As dangling bond (backed by one As, one Ga and one In) with added H near the interface of Al2O3 on As-terminated In0.5Ga0.5As(001), interface 1 (Al<sub>2</sub>O<sub>3</sub> on the upper As-terminated In<sub>0.5</sub>Ga<sub>0.5</sub>As(001) face), 0.9 Å into the In<sub>0.5</sub>Ga<sub>0.5</sub>As | hybrid DFT (HSE06) (remark: one site in one model; the defect moves or rebonds away from this site) | net spin moment (charge state -1): 1 μB | largest Hirshfeld spin of one atom, on As (charge state -1): 0.68 μB
O vacancy near the interface of SiO<sub>2</sub> on Si<sub>0.75</sub>Ge<sub>0.25</sub>(110) at the in-plane lattice constant of Si, a-SiO<sub>2</sub> side, 0.6 Å from interface 2, site with 2 Si nearest neighbors | hybrid DFT (HSE06) (remark: one site in one model) | net spin moment (charge state +1): 1 μB | shortest distance across the vacancy, Si-Si (charge state +1): 4.33 Å | largest Hirshfeld spin of one atom, on Si (charge state +1): 0.54 μB
substitutional Cl on the N site (Cl_N) in freestanding monolayer h-BN | hybrid DFT (HSE06) (remark: such sites, shapes and spins missed their lab check) | net spin moment (charge 0): 0.0 μB | distance from the Cl atom to its nearest neighbour, B (charge 0): 1.81 Å | Bader charge of the Cl atom (charge 0): -0.75 e | net spin moment (charge -1): 1 μB | distance from the Cl atom to its nearest neighbour, B (charge -1): 1.85 Å | Bader charge of the Cl atom (charge -1): -0.78 e
vacant N site near the boundary between Al<sub>2</sub>O<sub>3</sub> and GaN(0001), 0.9 Å deep in GaN from interface 2, the N-polar (000-1) face of GaN in contact with Al<sub>2</sub>O<sub>3</sub>, coordinated by 1 Al and 3 Ga | hybrid DFT (HSE06) (remark: one site in one model) | net spin moment (charge state +2): 1 μB | shortest distance across the vacancy, Ga-Ga (charge state +2): 3.42 Å | largest Hirshfeld spin of one atom, on Ga (charge state +2): 0.18 μB
near-interface oxygen vacancy in a-HfO<sub>2</sub>/a-Al<sub>2</sub>O<sub>3</sub>, 0.5 Å deep in the a-Al<sub>2</sub>O<sub>3</sub> layer measured from interface 2, bonded to 2 Al and 1 Hf | hybrid DFT (HSE06) (remark: one site in one model) | net spin moment (charge state +1): 1 μB | shortest distance across the vacancy, Al-Hf (charge state +1): 3.10 Å | largest Hirshfeld spin of one atom, on Al (charge state +1): 0.39 μB
undercoordinated C site (three Si neighbors, one dangling bond) to which F has been added near the boundary between SiO<sub>2</sub> and the polar planes of 4H-SiC, at a depth of 0.9 Å in 4H-SiC, measured from interface 2 between its C face (000-1) and SiO<sub>2</sub> | hybrid DFT (HSE06) (remark: one site in one model) | net spin moment (charge state 0): 0.00 μB | length of the F atom's shortest bond, to C (charge state 0): 1.422 Å | intrinsic atomic orbital (IAO) charge of the F atom (charge state 0): -0.31 e
substitutional defect Cu_Zr in an unsupported 1T-ZrS<sub>2</sub> sheet one monolayer thick | hybrid DFT (HSE06) (remark: such sites, shapes and spins missed their lab check) | net spin moment (charge +2): 1 μB | distance from the Cu atom to its nearest neighbour, S (charge +2): 2.20 Å | Bader charge of the Cu atom (charge +2): 0.63 e | net spin moment (charge +1): 0.0 μB | distance from the Cu atom to its nearest neighbour, S (charge +1): 2.28 Å | Bader charge of the Cu atom (charge +1): 0.42 e
substitutional defect Cr_Zr in an unsupported 1T-ZrSe<sub>2</sub> sheet one monolayer thick | hybrid DFT (HSE06) (remark: the spin is unsure; may be a broken-symmetry spin state; a carrier spreads over the cell; such sites, shapes and spins missed their lab check) | net spin moment (charge 0): 2 μB